{"compound": "TiTaGaC", "space_group": "P-3m1", "method": "rev-vdW-DF2", "N(E) within ~0.2 eV of EF [states/eV per atom]": 0.299}